Simulation summary

caesium lead bromide in #63; LDA; calculated bandgap energy 2.61 eV
lithium magnesium cadmium arsenide Li$_2$MgCdAs$_2$ in #115; PBEsol+D3(BJ); formation energy -0.59 eV/atom
intermetallic ScZr$_2$Rh$_4$Zn in #166, under biaxial strain of +3% in the (11$\bar{2}$0) plane, other dimensions fixed; PET-MAD-S 1.6 (machine-learned potential); total energy per atom referenced to zero strain 28.58 meV per atom; mean in-plane stress (negative in compression) 8.643 GPa
Lu2ScAlO6 in C2/m, -3% uniaxial strain along [010]; r²SCAN; m$_e$* 0.66 m_0
intermetallic Fe$_3$Sn in #194, under biaxial strain of +1% in the (10$\bar{1}$0) plane, other dimensions fixed; GGA-PBEsol; average nearest-neighbour interatomic distance 2.502 angstrom; shortest Fe–neighbor distance in the first coordination shell 2.441 angstrom; longest Fe–X distance (X = first-shell neighbor) 2.957 angstrom
AgCrTeF2 in P4/mmm, spins 120° spiral; GGA-PBEsol; average nearest-neighbour interatomic distance 2.278 angstrom
trigonal Cu2UF6 in P321; SevenNet-0 (machine-learned potential); elastic constant C$_{44}$ 14.88 GPa; VRH Poisson's ratio 0.446
Sn$_3$Pb$_4$Se$_2$Te$_5$ in #160, -2.25% equibiaxial strain in (0001); r²SCAN; lattice parameter along the a axis 4.396 angstrom; lattice constant c 79.47 angstrom; D$_{calc}$ 7.420 g/cm3; average nearest-neighbour interatomic distance 3.080 angstrom; shortest Sn–neighbor distance in the first coordination shell 2.944 angstrom; longest Sn–X distance (X = first-shell neighbor) 3.258 angstrom